r2SCAN+rVV10 shifted to the HSE06 gap run on Am1 F1 I1 (P4/nmm) finished: refractive index n (λ → ∞) = 2.15, electronic dielectric constant = 4.61, n(589 nm) = 2.27, zero-frequency electronic birefringence Δn(0) = 0.103, optical birefringence at 589 nm = 0.119, direct absorption edge (α = 1 μm⁻¹) = 2.85 eV